Q: What does HISS give for N on O's site in amorphous InGaZnO4 of low density (5.24 g/cm³) (at an O site originally bonded to Ga at 1.83 Å, Zn at 1.98 Å, In at 2.05 Å, Fermi level at the conduction band minimum, against ½N2 and ½O2) (remark: a learned potential made the glass; not checked against measurements, and a related check on crystals missed; a single hole may be bound too weakly; one site in one model)?
A: The energy required to form the defect in charge state 0 is 4.68 eV.

Task: estimate the HSE06 (relaxed in HSE06) result for substitutional Cl on the O site in amorphous In-Ga-O (In:Ga = 1:1) (n-type limit (EF at the CBM), chemical potentials set by ½Cl2 and ½O2, original first shell of the O site: Ga at 2.02 Å, In at 2.09, 2.17 and 2.33 Å) (remark: a learned potential made the glass; not checked against measurements; one site in one model).
Answer: energy required to form the defect in charge state +1 2.54 eV

Task: estimate the DFT (r2SCAN) result for one Cl atom replacing one O atom in a-In2O3 (EF = EC, relative to ½Cl2 and ½O2, O site with In neighbors at 2.09, 2.14, 2.21 and 2.27 Å in the pristine host) (remark: a learned potential made the glass; not checked against measurements; one site in one model; in a larger cell the conduction band may take its electrons; includes a lasting rearrangement of the glass).
Answer: energy required to form the defect in charge state -1 3.21 eV

Q: What does optB88-vdW//rev-vdW-DF2 give for NbF adsorbate on NbSi2(10-12), Si-terminated (remark: the same calculation in rev-vdW-DF2 missed its lab check)?
A: The formation energy relative to Nb(s), HF(g) and H2(g) is -1.86 eV.

Task: estimate the optB88-vdW//rev-vdW-DF2 result for BN adsorption on Si-terminated MnP-type RhSi(011), axes ordered b < a < c (remark: the same calculation in rev-vdW-DF2 missed its lab check).
Answer: formation energy w.r.t. BH3(g) + NH3(g) + H2(g) -0.46 eV

Task: estimate the rev-vdW-DF2 result for BC(ads) on IrSi(011) (b < a < c setting) with outermost Si layer (remark: this method missed its lab check; the surface itself rearranges).
Answer: formation energy w.r.t. BH3(g) + CH4(g) + H2(g) 1.78 eV

Q: What does rev-vdW-DF2 give for Al(CH3)F(ads) on Mo(111) (remark: this method missed its lab check; some starts fell apart, so it may be short-lived)?
A: The E_f (vs. Al(s), CH4(g), HF(g), H2(g)) is -3.01 eV.

Q: What does DFT (r2SCAN) give for one added water molecule (whole or as two hydroxyls) in amorphous In-Ga-Zn oxide (In:Ga:Zn = 3:1:2) (at a site beside a void where it rests at charge 0 as two hydroxyls, with O bonded to In at 2.19 Å, In at 2.21 Å, In at 2.27 Å, and O bonded to Zn at 2.03 Å, In at 2.10 Å, Fermi level at the conduction band minimum, against water vapour) (remark: a learned potential made the glass; not checked against measurements, and a related check on crystals missed; without dispersion; one site in one model; includes a lasting rearrangement of the glass)?
A: The energy required to form the defect in charge state 0 is -1.41 eV.